PbSn3SeS3 (Amm2)
functional: SOGGA11
remark: doubtful: the cell and its end members may not have kept one structure
excess enthalpy over a mechanical mixture of Cmmm PbSn$_3$Se$_4$ and Cmmm PbSn$_3$S$_4$: 7.304 meV per atom

orthorhombic PbSn$_3$Se$_3$S (Amm2)
functional: hybrid DFT (HSE06)
remark: doubtful: it includes the strain energy of another functional's geometry
excess enthalpy over a mechanical mixture of Cmmm PbSn$_3$Se$_4$ and Cmmm PbSn$_3$S$_4$: -7.100 meV per atom